{"formula": "Ta2Re5", "sg": "C2/m", "xc": "r2SCAN+SOC", "remark": "doubtful: it includes the strain energy of another functional's geometry", "ΔHf [eV atom⁻¹]": -0.1}
{"formula": "Ti5Si4", "sg": "P4_12_12", "case": "antimony at the silicon position (site 2 of 2), sublattice concentration 1/16", "xc": "N12", "density of states within about 0.4 eV of the Fermi energy [states/eV per atom]": 0.654}
{"formula": "TaNb2MoS8", "sg": "Cm", "case": "neutral tantalum self-interstitial, periodic cell with 24 atoms", "xc": "r2SCAN+rVV10+SOC", "remark": "doubtful: the cells may differ in a second way, such as a distortion that only some of them made, so their differences needn't come from the stated change", "density of states within about 0.4 eV of the Fermi energy [states/eV per atom]": 0.393}
{"formula": "ordered Hf0.5Zr0.5Re2", "sg": "P6_3mc", "xc": "AM05", "calculated bandgap [eV]": 0.0}
{"formula": "V4O9N", "sg": "P1", "case": "dopants on nearby sites", "xc": "OFR2", "remark": "doubtful: it includes the strain energy of another functional's geometry", "binding energy Eb of the defect pair (negative for attraction) [eV]": -0.156}
{"formula": "Ca3Ga5", "sg": "P2_1/m", "xc": "r2SCAN-L", "density of states within about 0.4 eV of the Fermi energy [states/eV per atom]": 0.296}
{"formula": "(110)-oriented TiRuRhAl surface", "sg": "F-43m", "case": "film 8.5 angstroms in thickness", "xc": "r2SCAN", "surface energy per unit area [J m-2]": 2.6}
{"formula": "InGa4NAs4", "sg": "R3m", "case": "cadmium at the gallium position (site 1 of 4), sublattice concentration 1/16", "xc": "r2SCAN", "calculated HOMO-LUMO energy gap ΔEHL [eV]": 0.000}